2H-GaCuO2 (space group P63/mmc), (10-10) surface, 5.2 Å film / PBE+U (remark: doubtful: it includes the strain energy of another functional's geometry) / surface energy: 0.7 J/m²
silver (Ag), (1 1 1)-oriented surface, 9.6 Å film / SCC-DFTB (tight binding) / surface energy: 1.1 J/m² [observed: Ag (Fm-3m): mean surface energy 1.12 J/m² (polycrystal)]
ordered W0.5Mo1.5N(1 0 0) surface (space group Imm2), 8.4 Å film / PET-MAD-S 1.6 (machine-learned potential) / surface energy: 2.1 J/m²
NiAs-type SnCu(10-10) surface, 10.6 Å film / PBE+D3(BJ) (remark: doubtful: it includes the strain energy of another functional's geometry) / surface energy: 1.3 J/m²
silicon carbide (SiC) (space group P63/mmc), (10-10)-oriented surface, 12.4 Å film / DFT (PBEsol) / surface energy: 3.3 J/m² [observed: SiC (hexagonal, P63mc): mean surface energy 3 J/m²]
chalcopyrite CuInSe2 (space group I-42d), (110) surface, 6.1 Å film / DFT-LDA (remark: doubtful: it includes the strain energy of another functional's geometry) / surface energy: 0.5 J/m²
Y2AlSnSi2(0 1 0) surface (space group C2/m), 4.2 Å film / DFT (PBE) (remark: doubtful: it includes the strain energy of another functional's geometry) / surface energy: 0.9 J/m²
TiPtSi2 (space group Pmn21), (100) surface, 7.1 Å film / DFT (PBEsol) (remark: doubtful: it includes the strain energy of another functional's geometry) / surface energy: 1.6 J/m²
gallium arsenide (GaAs), (1 1 0)-oriented surface, 10.1 Å film / Tersoff (force field) / surface energy: 0.9 J/m² [observed: surface energy 0.86 J/m² (zinc-blende, (110) face)]
VMnP(1 0 0) surface (space group P4/nmm), 3.5 Å film / DFT (PBE) / surface energy: 2.2 J/m²
SnGe2Se3 (space group Cm), (010) surface, 4.0 Å film / PET-OMat-S (machine-learned potential) / surface energy: 0.2 J/m²
Ta2TiC3 (space group Immm), (001) surface, 18.7 Å film / DFT-LDA (remark: doubtful: it includes the strain energy of another functional's geometry) / surface energy: 4.2 J/m²